Computed values

## low-density a-InGaZnO4 (ρ = 5.53 g/cm³), Zn atom (bonded to 4 O; 3.56 Å from the defect) at interstitial H (charge -1; as H on metal; nearest metals Ga at 1.5 Å, Ga at 2.5 Å, Ga at 2.6 Å, Zn at 3.2 Å and Ga at 3.4 Å)
HSE06 on r2SCAN geometries results
remark: such values missed their lab check; a learned potential made the glass; usually not the lowest form at this charge; includes a lasting rearrangement of the glass
⁶⁷Zn NMR quadrupolar coupling parameter C_Q: -19.7 MHz